Simulation summary

Formula; Symmetry; Case; Theory; Remark; Result
IrO2; Pa-3; -; LDA; -; DOS within ~0.4 eV of EF 0.618 states/eV per atom
Pt; -; neutral O interstitial defect, 27-site supercell, all Δμ = 0 relative to the elemental phases; PBE; doubtful: it includes the strain energy of another functional's geometry; E_form 3.21 eV
(010)-oriented Hg2Zn3S4Se surface; Imm2; slab thickness = 4.0 Å; PET-MAD-S 1.6 (machine-learned potential); -; specific surface energy 0.31 J m⁻²
(110)-oriented AgCuAl2 surface; Pmmm; slab thickness = 6.1 Å; PBEsol; -; work function φ 4.47 eV
Ca2WMoO8; C2; N-for-O substitution (site 1 of 4), doped with 6.25% nitrogen; LAK; -; "cell spin magnetic moment 1 Bohr magnetons; maximum local spin moment 0.553 Bohr magnetons"
(001)-oriented rutile-type ZrO2 surface; -; slab thickness = 9.7 Å; RPBE; -; ionisation energy 5.87 eV
L10 FeNi; P4/mmm; -; SevenNet-0 (machine-learned potential); doubtful: the cell and its end members may not have kept one structure; mixing enthalpy (reference states: Ni and Fe, both in space group Fm-3m) -63.52 meV per atom
ZnCdC2O6; R-3; -; PBE0@PBE; -; "calculated largest spacing between adjacent energy levels near the Fermi level 5.746 eV; calculated ε(lowest unoccupied) − ε(highest occupied) 5.746 eV"
(110)-oriented SnSe2 surface; I-42d; slab thickness = 17.8 Å; r2SCAN; -; specific surface energy 0.51 J m⁻²
Al5PSb3As; Cm; -; PET-OMat-S (machine-learned potential); -; ΔHf -0.28 eV per atom
(010)-oriented Ga3P2As surface; Imm2; slab thickness = 17.8 Å; SCAN; -; electron affinity χ 4.17 eV
hcp Co; P63/mmc; (0001) surface, 18.1 Å film; WC; -; "DOS within ~0.2 eV of EF 0.900 states/eV per atom; spin polarization around the Fermi energy -64.76 %; maximum local spin moment 1.750 Bohr magnetons"
WTe2; -; Br-for-Te substitution (site 1 of 2) in a sheet, doped with 12.5% bromine; PBEsol; -; DOS within ~0.4 eV of EF 0.218 states/eV per atom
NbVO5; Pnma; Mo-for-vanadium substitution, on 1 of 4 sublattice sites; PBEsol; -; "lattice parameter a 12.00 Å; unit-cell parameter b 5.576 Å; lattice constant c 7.017 Å; mean distance between the dopant and its 4 nearest neighbours 1.761 Å; per-atom volume change ΔV/V0 1.834 %"
IrCu; P-6m2; -; MACE-MPA-0 (machine-learned potential); -; "elastic stiffness constant C44 67.06 GPa; ν_VRH 0.333; longitudinal sound velocity vl (polycrystalline) 4.804 km/s; vt (polycrystal) 2.404 km/s; θD^el 338.4 K"
(100)-oriented PtNiAlAs surface; Pmn21; slab thickness = 7.4 Å; PBE; -; work function φ 4.70 eV
AgAl3; P4/mmm; Ga substituting for Al (next to 4 Ag and 8 Al), under -1% of biaxial strain in the (001) plane, 1 in 24; MS2; -; DOS within ~0.4 eV of EF 0.316 states/eV per atom
(11-20)-oriented InGaSbAs surface; R3m; slab thickness = 6.5 Å; LDA; doubtful: it includes the strain energy of another functional's geometry; specific surface energy 0.67 J m⁻²
(100)-oriented SrSnP surface; P4/nmm; slab thickness = 8.6 Å; r2SCAN; -; specific surface energy 0.75 J m⁻²
Mg3Zn2O5; I4/mmm; (110) surface, 8.6 Å film; rigid-ion Morse (force field); -; specific surface energy 1.06 J m⁻²
(001)-oriented Ni3Cd2Sn2 surface; C2/m; slab thickness = 9.8 Å; optB88-vdW; -; work function φ 4.21 eV
HfSiO4; I41/amd; (110) surface, 11.6 Å film; revPBE; doubtful: it includes the strain energy of another functional's geometry; specific surface energy 1.10 J m⁻²
HfZrO4; I41/a; -; PBE; -; calculated band gap Eg 4.41 eV
MgSO4; Cmcm; neutral O-site vacancy (3-fold site), 36-site supercell, all Δμ = 0 relative to the elemental phases; MACE-MPA-0 (machine-learned potential); -; E_form 3.59 eV
ZrTiSi2; Pmn21; -; PBE; -; "DOS within ~0.2 eV of EF 0.308 states/eV per atom; isotropic shear modulus μ (Hill approximation) 94.24 GPa; modulus of elasticity (Hill average) 231.9 GPa"
CeFeSi; P4/nmm; (100) surface, 4.0 Å film; PBEsol; -; electron affinity χ 3.12 eV
TaSnS4; P2/m; 2D sheet, 3L; LDA; -; work function φ 5.81 eV
(110)-oriented zinc blende SnC surface; F-43m; d_slab = 5.4 Å, hydrogen termination; r2SCAN; -; "distance between the slab's top and bottom atomic planes, not counting H 3.554 Å; minimum pair distance r_min (H atoms omitted) 2.164 Å"
Sn3S4Se2; C2/m; -; PBE; doubtful; directionally averaged hole effective mass (harmonic mean) 0.600 m0
MnP-type NiSi; Pnma; -; RPBE; -; DOS within ~0.2 eV of EF 0.268 states/eV per atom
(10-11)-oriented GaAlO3 surface; R-3; slab thickness = 8.1 Å; LDA; doubtful: it includes the strain energy of another functional's geometry; specific surface energy 2.31 J m⁻²
(11-20)-oriented PdAuSn2 surface; P-3m1; slab thickness = 4.2 Å; LDA; doubtful: it includes the strain energy of another functional's geometry; specific surface energy 0.94 J m⁻²